First-principles data

Calculations on Mg2Pd3CuBi3 [P3m1] with r2SCAN+rVV10 yield a magnetic moment of 0.00 μ_B/atom.

With r2SCAN, we obtain for Lu4Ir2Sb3 [P-3m1] (remark: the magnetic order is undecided) a magnetic moment of 0.08 μ_B/atom.

Calculations on Li2BaPb [Pmmn] with r2SCAN yield a magnetic moment of 0.00 μ_B/atom.

Calculations on Ir2Pt2B [P3m1] with r2SCAN yield a magnetic moment of 0.00 μ_B/atom.

With r2SCAN, we obtain for Sm2B3C2 [Cmmm] (remark: 4f moments left out) a magnetic moment of 0.00 μ_B/atom.

Calculations on β-TeO2 [Pbca] with HSE06 yield a magnetic moment of 0.00 μ_B/atom.

With r2SCAN+rVV10, we obtain for Rb2CaH4 [I4/mmm] a magnetic moment of 0.00 μ_B/atom.

Calculations on Ba3Nb10O20 [P2/m] with r2SCAN yield a magnetic moment of 0.00 μ_B/atom.

Calculations on MgZrO3 [R3c] with r2SCAN+rVV10 yield a magnetic moment of 0.00 μ_B/atom.

Calculations on BaEr2Si3O10 [P2_1/m] with r2SCAN (remark: 4f moments left out) yield a magnetic moment of 0.00 μ_B/atom.

With r2SCAN, we obtain for BaCaZr2O6 [R3] a magnetic moment of 0.00 μ_B/atom.

Calculations on CsIBrF [P4mm] with r2SCAN+rVV10 yield a magnetic moment of 0.00 μ_B/atom.

With r2SCAN, we obtain for O3-NaScO2 [R-3m] a magnetic moment of 0.00 μ_B/atom.

With r2SCAN, we obtain for CaIrSn2 [Cmcm] a magnetic moment of 0.00 μ_B/atom.

With r2SCAN+rVV10, we obtain for Ge2P2Se6 [Pc] a magnetic moment of 0.00 μ_B/atom.

With vdW-DF3-opt2, we obtain for Zn2P2Se6 [P-1] a magnetic moment of 0.00 μ_B/atom.

With HSE06, we obtain for Bi2ZnTiO6 [R3] a magnetic moment of 0.00 μ_B/atom.

With r2SCAN, we obtain for BiGaO3 [R3c] a magnetic moment of 0.00 μ_B/atom.

Calculations on RbHTe [P63mc] with r2SCAN yield a magnetic moment of 0.00 μ_B/atom.

With r2SCAN, we obtain for MnIrS4 [P2_1/c] a magnetic moment of 0.00 μ_B/atom.

Calculations on Na3PO4 [I-42m] with r2SCAN yield a magnetic moment of 0.00 μ_B/atom.

Calculations on CsTa(PO4)2 [C2/m] with r2SCAN yield a magnetic moment of 0.00 μ_B/atom.

With r2SCAN, we obtain for RbCa(CO3)F [P-6m2] a magnetic moment of 0.00 μ_B/atom.

Calculations on LaPdCuSi2 [I-4m2] with LDA yield a magnetic moment of 0.00 μ_B/atom.